According to r²SCAN, a Ga atom (bonded to 4 O; 3.28 Å from the defect) at an O vacancy holding two H (charge 0; as two H on metals; the missing O was bonded to 1 In and 2 Zn; nearest metals Zn at 2.0 Å, In at 2.0 Å, Zn at 2.3 Å, In at 3.2 Å and Ga at 3.5 Å) in a-InGaZnO (In:Ga:Zn = 3:1:2) (remark: such values missed their lab check; a learned potential made the glass) has a quadrupole coupling C_Q of ⁷¹Ga of 19.7 MHz and a field-gradient asymmetry η of 0.20.
According to r²SCAN, Al on Si's site next to a vacancy of O in HfSiO4 (I41/amd) (charge +1, Cs symmetry, atom: the defect's Al, with 4 O as neighbours) has an on-site force constant (stiffest axis, with all other atoms held) of 47.8 eV/Å², an on-site force constant (middle axis, with all other atoms held) of 27.1 eV/Å² and an on-site force constant (softest axis, with all other atoms held) of 11.5 eV/Å².
At the LAK on r2SCAN geometries level, a Ga atom (bonded to 4 O at 1.81 to 1.88 Å) in amorphous In-Ga-Zn oxide (In:Ga:Zn = 1:4:1) (defect-free, quenched sample 8) (remark: such values missed their lab check; a learned potential made the glass) shows a quadrupole coupling C_Q of ⁷¹Ga of 16.6 MHz.
At the RPBE ΔSCF on r2SCAN+rVV10 geometries level, a Si atom (bonded to 4 H, and to 3 Ru of the surface) of intact adsorbed SiH3 on Ru(0001), with a full layer of H in fcc hollows (coverage 0.99 per nm²) (remark: its lab check passed, but had no case like this; a bond of the surface opens) shows a core-level Si 2p3/2 binding energy (from the Fermi level, calibrated to one measured line) of 99.99 eV.
According to r²SCAN, F interstitial at the perfect screw dislocation in Si (#227) (Burgers vector 1/2⟨110⟩, line along ⟨110⟩, core structure: glide set, reconstructed with a double period, one defect per 15.4 Å of line) has a distance from F to its nearest atom (in the bulk, charge +1) of 1.75 Å and a Löwdin charge of F (in the bulk, charge +1) of -0.41 e.
According to PBEsol on HSE06 geometries, a substitutional fluorine impurity at the oxygen site adjacent to a substitutional lutetium impurity at the hafnium site (F_O–Lu_Hf) in monoclinic HfO2 (#14) (charge +1, spin 1/2, on the O site with 3 Hf at a mean 2.08 Å, about C1 symmetry, nucleus: Lu with 6 O at 2.14 to 2.38 Å and 1 F at 2.22 Å, part of the defect, 2.38 Å from the atom with the most spin) (remark: the isotropic part lacks core polarization) has an isotropic ¹⁷⁵Lu hyperfine coupling a of -11.3 MHz and an axial ¹⁷⁵Lu hyperfine coupling b (A∥ = a + 2b) of 4.69 MHz.
According to LAK on r2SCAN geometries, H-doped rutile GeO2 (P42/mnm) with 3.12% of the O sites substituted (2.2×10²¹ cm⁻³) (periodic array of neutral dopants, at the undoped r2SCAN lattice, no spin-orbit coupling) (remark: not checked against measurements; its carriers are neither clearly free nor bound) has a shift of the valence band edge on doping (aligned at the host's cores) of -0.096 eV, a spectral weight kept by the valence band edge of 94 %, a share of the valence band edge on H of 0.0 %, a shift of the conduction band edge on doping (aligned at the host's cores) of 0.328 eV, a spectral weight kept by the conduction band edge of 93 % and a share of the conduction band edge on H of 2.1 %.
According to PBEsol on HSE06 geometries, a substitutional fluorine impurity at the oxygen site adjacent to a substitutional fluorine impurity at the oxygen site (F_O–F_O) in theta-Al2O3 (charge +1, spin 1/2, on the O site with 3 Al at a mean 1.83 Å and the O site with 3 Al at a mean 1.79 Å, about C1 symmetry, nucleus: F with 3 Al at 1.85 to 2.12 Å, part of the defect, 1.85 Å from the atom with the most spin) (remark: this charge is never the stable one; in a test radical the isotropic part was over 25% off the all-electron value) has an isotropic ¹⁹F hyperfine coupling a of 786 MHz and an axial ¹⁹F hyperfine coupling b (A∥ = a + 2b) of 50.3 MHz.
At the HSE06 on r2SCAN geometries level, F-doped rutile GeO2 (P42/mnm) with 2.08% of the O sites substituted (1.5×10²¹ cm⁻³) (periodic array of neutral dopants, at the undoped r2SCAN lattice, no spin-orbit coupling) (remark: not checked against measurements) shows a number of free electrons per dopant of 1 and a computed band gap of the undoped host of 3.720 eV.
At the TASK on r2SCAN geometries level, AlSb (F-43m) at a substitutional O doping level of 2.7×10²⁰ cm⁻³ (Sb-site dopant fraction x = 1.56%) (periodic array of neutral dopants, at the undoped r2SCAN+rVV10 lattice, site symmetry 3m, no spin-orbit coupling) (remark: not checked against measurements) shows a computed mean energy of the lowest majority-spin impurity band in the gap (above the valence band edge) of 0.38 eV, a computed bottom of the lowest majority-spin impurity band in the gap (above the valence band edge) of 0.23 eV, a computed top of the lowest majority-spin impurity band in the gap (above the valence band edge) of 0.42 eV, a filling of the lowest majority-spin impurity band in the gap of 100 %, a share on O of the lowest majority-spin impurity band in the gap of 6 % and a share on O's neighbors of the lowest majority-spin impurity band in the gap of 26 %.
According to DD-r2SCAN + one-dimensional multiphonon theory with HSE06 coupling, a substitutional phosphorus impurity at the carbon site adjacent to hydrogen in an interstitial position (P_C–H_i) in 4H-SiC (on the quasi-cubic site of C, net spin 0 μB at charge +2 and 1 μB at charge +1, in a metastable form at charge +1) (remark: one charge is never the lowest (negative U); it has rearranged away from the named sites; the pair isn't bound at some charges; from an extrapolated curve; near or past the s-wave limit, so it only shows fast capture; such values missed their lab check badly, and real capture can be far faster) has a direct multiphonon capture cross-section at 300 K (electron capture at charge +2) of 7.4e-13 cm².
According to DFT-LDA, ZrO2 in the antipolar orthorhombic Pbca structure with a non-compensated O vacancy content of 1.56% (per O site) (clamped to the polar phase's (001) plane at -2% biaxial strain, in its own lowest orientation, Zr32O63 cell) (remark: not checked against measurements) has a shortest edge of the pseudocubic cell of 4.916 Å, a middle edge of the pseudocubic cell of 5.108 Å and a longest edge of the pseudocubic cell of 5.213 Å.
At the r2SCAN on HSE06 geometries level, a substitutional lanthanum impurity at the zirconium site adjacent to a substitutional titanium impurity at the hafnium site (La_Zr–Ti_Hf) in ordered Hf0.5Zr0.5O2 (#7) (polar orthorhombic phase, Hf and Zr in alternate (001) planes, charge 0, spin 1/2, about C1 symmetry, nucleus: O with 2 Zr at 2.05 to 2.18 Å and 1 Hf at 2.11 Å, 2.62 Å from the atom with the most spin) (remark: a lower, rearranged state exists) shows a net spin on the atom (in its Voronoi cell) of 0.057 electrons.
According to GGA-PBEsol, the band of the antisymmetric C-H stretch of CH2 bonded to C and O (3 modes per cell) at the reacting site after the step O-H* + Hf(OEt)4 → O-Hf(OEt)3* + EtOH on α-cristobalite SiO2(101) surface with 4.9 single silanol groups per nm² (1.6 nm² cell) (remark: such values missed their lab check in r2SCAN+rVV10; the product may have lower forms) has a harmonic wavenumber (intensity-weighted mean) of 2948 cm-1.
At the ωB97X-D3(BJ) level, Co(CH2CHCH2)(CO)3 + TiCl4 → CoCl(CO)3 + Ti(CH2CHCH2)Cl3 (gas-phase ligand exchange) shows a transition-state entropy at 298 K and 1 bar (relative to the separated reactants, singlet path, step 2 of 2) of -173.2 J/(mol K) and a zero-point contribution to the transition-state enthalpy (relative to the separated reactants, singlet path, step 2 of 2) of -1.3 kJ/mol.
At the r2SCAN+rVV10 level, (0001)-oriented wurtzite Al0.67Sc0.33N between shorted (111)-oriented platinum electrodes (8 cation planes thick, ordered alloy with zigzag chains of the rarer cation, fcc Pt strained to fit the film, single domain, with 1/3 O added for each outermost cation at its top interface, polarized toward the top interface, planes counted from the interface that the polarization points away from) (remark: not checked against measurements; an interface reacted) shows an out-of-plane polar cation-anion offset in cation plane 1 of 0.41 Å, an out-of-plane polar cation-anion offset in cation plane 2 of 0.48 Å, an out-of-plane polar cation-anion offset in cation plane 3 of 0.48 Å, an out-of-plane polar cation-anion offset in cation plane 4 of 0.48 Å, an out-of-plane polar cation-anion offset in cation plane 5 of 0.48 Å and an out-of-plane polar cation-anion offset in cation plane 6 of 0.47 Å.